crystal & space group & functional & result \\
\hline
Al2B2P3Sb & R3m & HSE06 & density of states within about 0.2 eV of the Fermi energy 0.188 states/eV per atom \\
HfIrMgZn & F-43m & HSE06 & density of states within about 0.2 eV of the Fermi energy 0.456 states/eV per atom; mean magnitude of the group velocity on the Fermi surface 5.860 10⁵ m/s; isotropic shear modulus μ (Hill approximation) 53.18 GPa; polycrystalline Young's modulus (Hill) 141.8 GPa; stiffness matrix element C11 177.7 GPa; stiffness matrix element C12 124.0 GPa \\